First-principles data

Q: What does r²SCAN on HSE06 geometries give for the Y-Ta pair (YHf–TaHf) in m-hafnium oxide (charge -1, spin 1/2, about C1 symmetry, nucleus: O with 1 Hf at 2.00 Å, 1 Ta at 2.02 Å and 1 Y at 2.28 Å, 2.02 Å from the atom with the most spin) (remark: in a test radical the isotropic part was over 25% off the all-electron value)?
A: The isotropic part of the ¹⁷O hyperfine tensor is 0.87 MHz and the anisotropic ¹⁷O hyperfine coupling constant b (A∥ = a + 2b) is -3.26 MHz.

Q: What does r²SCAN on HSE06 geometries give for the vacancy-Zn pair (VAl–ZnAl) in corundum (alumina) (charge -2, spin 1, about C1 symmetry, nucleus: O with 4 Al at 1.85 to 2.08 Å, 2.29 Å from the atom with the most spin) (remark: in a test radical the isotropic part was over 25% off the all-electron value)?
A: The isotropic part of the ¹⁷O hyperfine tensor is -18.4 MHz and the anisotropic ¹⁷O hyperfine coupling constant b (A∥ = a + 2b) is -11.5 MHz.